URu4B [P6/mmm] was studied in GGA-PBEsol, where its density equals 12.56 g/cm³, its mean distance to the nearest neighbour equals 2.377 Å, its lattice constant a equals 5.193 Å, its lattice constant c equals 7.396 Å and its mean distance from the Ru site to its first shell of neighbours equals 2.387 Å.
tetragonal SrCuSF [P4/nmm] (-2.4% strain applied along the [001] axis) was studied in HSE06 hybrid DFT, where its mean transverse strain equals 0.743 %.
tetragonal beryllium monoxide [P42/mnm] (-3% strain applied along the [100] axis) was studied in r2SCAN-L, where its hole mass (harmonic mean over directions) equals 1.931 m_e, its energy relative to the unstrained cell equals 5.920 meV/atom and its uniaxial stress, positive in tension equals -8.281 GPa.
Within r2SCAN meta-GGA, trigonal Sn4Si3Ge [P3m1] (+0.75% biaxial strain parallel to (0001)) is found to have an energy relative to the unstrained cell of 1.329 meV/atom and a mean in-plane stress, positive in tension of 1.091 GPa.
rhombohedral Na2CuSnCl6 [R3] (at 0.5 GPa) was studied in HSE06 hybrid DFT, where its calculated band gap equals 0.00 eV.
orthorhombic Pd3Ag2Bi [Cmmm] was studied in DFT-LDA, where its density of states within about 0.2 eV of the Fermi level equals 0.401 states/eV per atom.
tetragonal Y2Mn3FeSi4 [P-4m2] (+1.5% [001]/[110] shear strain) was studied in EV93, where its density of states within about 0.2 eV of the Fermi level equals 0.513 states/eV per atom, its spin polarisation near the Fermi level equals -20.44 % and its largest spin moment on one atom equals 2.149 μB.
Within HSE06 hybrid DFT, argyrodite Li6PO5Br (+0.5% biaxial strain parallel to (001)) is found to have a calculated band gap of 7.05 eV.
Within HSE06 hybrid DFT, La2YMn4Sn4 [Immm] (remark: not the ground state) is found to have a density of states within about 0.4 eV of the Fermi level of 0.509 states/eV per atom, a spin polarisation near the Fermi level of -57.99 % and a largest spin moment on one atom of 4.419 μB.
Within WC, trigonal MgCdBe2S4 [P3m1] is found to have a formation energy of -0.96 eV per atom.
Within G0W0+BSE, orthorhombic B4BiAsSb2 [Amm2] (-1.6% biaxial strain parallel to (001)) is found to have a median energy of the optical transitions of 4.747 eV.
Experiment gives CrS (phase not stated) a formation enthalpy of -155.64 kJ/mol (298 K). Within LAK, hexagonal chromous sulfide [P63/mmc] (remark: not the ground state) is found to have a formation energy of -0.86 eV per atom.